Simulation summary

At the r2SCAN level, orthorhombic Ca3Cu7Ge4 [Imm2] shows a d_NN(Cu–Ge) of 2.46 Å, a distance between nearest copper atoms of 2.48 Å and a d_NN(Ca–Cu) of 2.83 Å.